{"compound": "reaction AlH(N(CH3)2)2* → Al(N(CH3)2)2* + H* on Al/Ni-terminated NiAl(110)", "method": "r2SCAN+rVV10//rev-vdW-DF2", "remark": "the same calculation in rev-vdW-DF2 missed its lab check", "forward activation barrier from the adsorbed reactant [eV]": 0.20, "E_TS relative to the gas-phase reactant [eV]": -2.86}
{"compound": "AlHCl* → AlCl* + H* on Rh(111)", "method": "rev-vdW-DF2", "remark": "this method missed its lab check; a bond is so stretched that an adsorbate may be little more than its pieces", "forward activation barrier from the adsorbed reactant [eV]": 0.02}
{"compound": "CH3C(O)O* → CH2C(O)O* + H* on Ru(10-11)", "method": "RPBE//rev-vdW-DF2", "forward activation barrier from the adsorbed reactant [eV]": 1.24}
{"compound": "CH3NCCH* dissociation to CH3N* + CHC* on RuAl(100)-Al", "method": "optB88-vdW//rev-vdW-DF2", "remark": "the same calculation in rev-vdW-DF2 missed its lab check", "forward activation barrier from the adsorbed reactant [eV]": 1.16}
{"compound": "CHCHCHCHCH* → CHCHCHCHC* + H* on Ir(111)", "method": "optB88-vdW//rev-vdW-DF2", "remark": "the same calculation in rev-vdW-DF2 missed its lab check", "forward activation barrier from the adsorbed reactant [eV]": 0.42}
{"compound": "the reaction Al(CH3)Cl* → Al(CH3)* + Cl* on Al-terminated θ-CuAl2(001)", "method": "RPBE//rev-vdW-DF2", "forward activation barrier from the adsorbed reactant [eV]": 0.37}
{"compound": "NH3* → NH2* + H* on Al/Co-terminated CoAl(110)", "method": "rev-vdW-DF2", "remark": "this method missed its lab check", "forward activation barrier from the adsorbed reactant [eV]": 0.92, "E_TS relative to the gas-phase reactant [eV]": -0.03}
{"compound": "surface reaction NO(ads) → N(ads) + O(ads) on Si-terminated Mo5Si3(110)", "method": "optB88-vdW//rev-vdW-DF2", "remark": "the same calculation in rev-vdW-DF2 missed its lab check", "forward activation barrier from the adsorbed reactant [eV]": 0.27}
{"compound": "P(CH3)3* dissociation into P(CH3)2* and CH3* on Cu(111)", "method": "RPBE//rev-vdW-DF2", "forward activation barrier from the adsorbed reactant [eV]": 1.84, "E_TS relative to the gas-phase reactant [eV]": 1.35}
{"compound": "SiI2N(C(CH3)(NCH(CH3)2))(CH(CH3)2)* → SiIN(C(CH3)(NCH(CH3)2))(CH(CH3)2)* + I* on the Ni-terminated δ-Ni2Si(100) surface (axes b < a < c)", "method": "optB88-vdW//rev-vdW-DF2", "remark": "the same calculation in rev-vdW-DF2 missed its lab check", "forward activation barrier from the adsorbed reactant [eV]": 0.21}
{"compound": "reaction MoH2(EtCp)2* → MoH2(cyclo[C(CHCH3)CHCHCHCH])(EtCp)* + H* on Mo(110)", "method": "r2SCAN+rVV10//rev-vdW-DF2", "remark": "the same calculation in rev-vdW-DF2 missed its lab check; it probably has a faster way to split", "forward activation barrier from the adsorbed reactant [eV]": 0.30, "E_TS relative to the gas-phase reactant [eV]": -4.93}
{"compound": "SiI2CH3* → SiICH3* + I* on the Si-terminated TaSi2(10-12) surface", "method": "r2SCAN+rVV10//rev-vdW-DF2", "remark": "the same calculation in rev-vdW-DF2 missed its lab check", "forward activation barrier from the adsorbed reactant [eV]": 0.12}
{"compound": "surface decomposition of CH3NH2* to CH3NH* + H* on the Si termination of tetragonal-phase WSi2(112)", "method": "optB88-vdW//rev-vdW-DF2", "remark": "the same calculation in rev-vdW-DF2 missed its lab check", "forward activation barrier from the adsorbed reactant [eV]": 0.91, "E_TS relative to the gas-phase reactant [eV]": -0.36}
{"compound": "Ni(PF3)2* dissociation to Ni(PF3)* + PF3* on NiSi2(111)-Si", "method": "rev-vdW-DF2", "remark": "this method missed its lab check", "forward activation barrier from the adsorbed reactant [eV]": 0.96}
{"compound": "the reaction CH2CHCH2* → CH2CH* + CH2* on Si-terminated PtSi(011) (axes b < a < c)", "method": "rev-vdW-DF2", "remark": "this method missed its lab check", "forward activation barrier from the adsorbed reactant [eV]": 2.09}
{"compound": "the reaction CHNH* → HCN* + H* on Si-terminated C49-TiSi2(021) (axes a < c < b)", "method": "RPBE//rev-vdW-DF2", "forward activation barrier from the adsorbed reactant [eV]": 1.05}
{"compound": "fragmentation of adsorbed MoO(OH) into MoO and OH adspecies on Si-terminated t-MoSi2(112)", "method": "optB88-vdW//rev-vdW-DF2", "remark": "the same calculation in rev-vdW-DF2 missed its lab check", "forward activation barrier from the adsorbed reactant [eV]": 0.88}
{"compound": "Ti(NH3)F2* → Ti(NH3)F* + F* on N/Ti-terminated TiN(100)", "method": "optB88-vdW//rev-vdW-DF2", "remark": "the same calculation in rev-vdW-DF2 missed its lab check", "forward activation barrier from the adsorbed reactant [eV]": 1.37}
{"compound": "BHCl2* → BHCl* + Cl* on Ni(111)", "method": "rev-vdW-DF2", "remark": "this method missed its lab check", "forward activation barrier from the adsorbed reactant [eV]": 0.12, "E_TS relative to the gas-phase reactant [eV]": -1.40}
{"compound": "CH3C(O)CHC(CH2)O_ad → CH3C(O)CHCCH2_ad + O_ad on IrSi (011) (Si-terminated, axes b < a < c)", "method": "r2SCAN+rVV10//rev-vdW-DF2", "remark": "the same calculation in rev-vdW-DF2 missed its lab check", "forward activation barrier from the adsorbed reactant [eV]": 1.60}
{"compound": "dissociation of adsorbed Si3H8 to adsorbed SiH3SiH2 and SiH3 on Sc/Si-terminated ScSi(010) (c < a < b setting)", "method": "rev-vdW-DF2", "remark": "this method missed its lab check; it probably has a faster way to split", "forward activation barrier from the adsorbed reactant [eV]": 0.10, "E_TS relative to the gas-phase reactant [eV]": -2.17}
{"compound": "CH2CHCCH* → CHCHCCH* + H* on Co/Si-terminated CoSi2(110)", "method": "RPBE//rev-vdW-DF2", "forward activation barrier from the adsorbed reactant [eV]": 0.73, "E_TS relative to the gas-phase reactant [eV]": -0.99}
{"compound": "SiCl2CH2CHCH2* → SiClCH2CHCH2* + Cl* on Co/Si-terminated CoSi(100)", "method": "r2SCAN+rVV10//rev-vdW-DF2", "remark": "the same calculation in rev-vdW-DF2 missed its lab check; the slab's lower magnetic state isn't used", "forward activation barrier from the adsorbed reactant [eV]": 0.22}
{"compound": "surface step CHC(ads) → C2(ads) + H(ads) on CsCl-structured RuSi(110) with mixed Ru/Si termination", "method": "optB88-vdW//rev-vdW-DF2", "remark": "the same calculation in rev-vdW-DF2 missed its lab check; the surface itself rearranges", "forward activation barrier from the adsorbed reactant [eV]": 1.40}
{"compound": "Hf(CH3)2* → Hf(CH2)(CH3)* + H* on Hf/N-terminated HfN(100)", "method": "optB88-vdW//rev-vdW-DF2", "remark": "the same calculation in rev-vdW-DF2 missed its lab check; the program warned about an electronic state; the barrier may be too low, as DFT didn't follow the whole path", "forward activation barrier from the adsorbed reactant [eV]": 0.75}